Calculated properties

Al<sub>2</sub>O<sub>3</sub> on (0001) Al<sub>0.25</sub>Ga<sub>0.75</sub>N, N atom (bonded to 2 Al at 1.89 to 2.15 Å and 2 Ga at 1.94 to 1.96 Å; 3.2 Å from the defect's centre; 0.8 Å into the Al0.25Ga0.75N from the interface at the N face (000-1) of Al0.25Ga0.75N) at an N dangling bond (backed by three Al) (charge 0; spin moment 1 μB; 1.3 Å into the Al0.25Ga0.75N from the interface at the N face (000-1) of Al0.25Ga0.75N) in a stack; PBEsol ΔSCF on HSE06 geometries (remark: atoms' shifts narrowly missed their lab check; one small model of the interface; the glass has partly ordered); initial-state component of the N 1s CLS vs. the same atom in the defect-free cell -0.01 eV; ΔE<sub>B</sub>^final(N 1s), screening term only, vs. the same atom without the defect -0.03 eV
Al<sub>2</sub>SiO<sub>5</sub> on (0001) GaN, N atom (bonded to 1 Si at 1.79 Å and 3 Ga at 1.98 to 2.03 Å; bonded to the added Si; 1.5 Å into the GaN from the interface at the Ga face (0001) of GaN) at a Ga dangling bond (backed by three N) with Si in place of the Ga (charge +1; spin moment 1 μB; 1.0 Å into the GaN from the interface at the Ga face (0001) of GaN) in a stack; PBEsol ΔSCF on HSE06 geometries (remark: atoms' shifts narrowly missed their lab check; one small model of the interface); initial-state N 1s CLS vs. the mean line of the defect-free GaN interior 0.98 eV; N 1s CLS, final-state term (zero at the mean line inside defect-free GaN) 0.06 eV